Calculated properties

At the DFT (r2SCAN) level, a sheet of Sn3SSe3Te2 (remark: doubtful) shows an electron affinity of 5.53 eV.

According to HSE06@PBE, a 2D sheet of SbInSe2Te (both in-plane lattice constants changed by +1%) (remark: doubtful) has an electron affinity of 4.82 eV.

According to PBE+SOC, a sheet of HfSe2 (+2% biaxial strain in its plane) has an electron affinity of 4.89 eV.

According to DFT (PBE), a 2D sheet of ordered PtS0.5Se1.5 (both in-plane lattice constants changed by -2%) (remark: doubtful) has an electron affinity of 4.13 eV.

At the DFT (LDA) level, a 2D sheet of HfZrSnSe6 (both in-plane lattice constants changed by +4.5%) shows an electron affinity of 5.70 eV.

At the PBE+D3 level, a 2D sheet of Cd2ZnCl6 (both in-plane lattice constants changed by +3.6%) shows an electron affinity of 4.22 eV.

According to DFT (LDA), a 2D sheet of BiSbS3 (+1.5% in-plane uniaxial strain perpendicular to the shortest lattice vector, other dimensions fixed) (remark: doubtful) has an electron affinity of 5.38 eV.

According to DFT (r2SCAN), a 2D sheet of bismuth telluride iodide (BiTeI) (remark: doubtful) has an electron affinity of 4.42 eV.

At the PW91 level, a sheet of Mo2SeS3 shows an electron affinity of 4.24 eV.

At the DFT (PBEsol) level, a 2D sheet of lead dichloride (PbCl2) shows an electron affinity of 4.30 eV.

According to TPSS, a 2D sheet of ordered In0.5Ga0.5S (constrained to the InGaSe2 lattice) (remark: doubtful) has an electron affinity of 4.89 eV.

According to DFT (PBE), a 2D sheet of antimony tritelluride (Sb2Te3) has an electron affinity of 4.35 eV.

According to DFT (PBE), a 2D sheet of boron nitride (BN) has an electron affinity of 1.15 eV.

According to rSCAN, a 2D sheet of MoSeTe (both in-plane lattice constants changed by +1.5%) (remark: doubtful) has an electron affinity of 5.01 eV.

According to hybrid DFT (HSE06), a sheet of SnGeSb4Te8 (+2% biaxial strain in its plane) has an electron affinity of 4.37 eV.

At the DFT (PBE) level, a sheet of PbO (-1% biaxial strain in its plane) shows an electron affinity of 1.98 eV.